Calculated properties

At the rev-vdW-DF2 level, ReCl6 (R-3, rhombohedral) (P = 6 GPa) shows a magnetic moment per atom of 0.11 Bohr magnetons per atom.

At the DFT (PBEsol) level, LaPrCl6 (P-6, hexagonal) shows a magnetic moment per atom of 0.25 Bohr magnetons per atom.

At the DFT (PBEsol) level, SrCo2P2 (I4/mmm, tetragonal) (uniaxial [001] strain of +0.8%) shows a magnetic moment per atom of 0.12 Bohr magnetons per atom.

According to DFT (PBE), Mn2CoO3 (P-3m1, trigonal) has a magnetic moment per atom of 0.00 Bohr magnetons per atom.

At the DFT (PBEsol) level, HfMn6Sn6 (P6/mmm, hexagonal) (uniaxial [0001] strain of +0.75%) shows a magnetic moment per atom of 0.99 Bohr magnetons per atom.

At the DFT (r2SCAN) level, VFeP2S6 (C2, monoclinic) (P = 4 GPa) shows a magnetic moment per atom of 0.10 Bohr magnetons per atom.

At the DFT (PBE) level, MnOTe (Imm2, orthorhombic) ((001)-plane biaxial strain: -2%) shows a magnetic moment per atom of 0.00 Bohr magnetons per atom.

At the PBE+U level, Mn5FeGa2O12 (Cm, monoclinic) shows a magnetic moment per atom of 1.15 Bohr magnetons per atom.

At the DFT-LDA level, CoSnS3 (R3c, rhombohedral) (spin-polarized, FM) shows a magnetic moment per atom of 0.00 Bohr magnetons per atom.

At the DFT (r2SCAN) level, CsCl-type MnZn (remark: not the ground state) shows a magnetic moment per atom of 1.90 Bohr magnetons per atom.

According to DFT (PBE), Cr5Pd15C (P4/mmm, tetragonal) has a magnetic moment per atom of 0.79 Bohr magnetons per atom.

At the DFT (PBE) level, Co3Pd2Ni3 (Pm, monoclinic) ((001)-plane biaxial strain: -1%) shows a magnetic moment per atom of 1.02 Bohr magnetons per atom.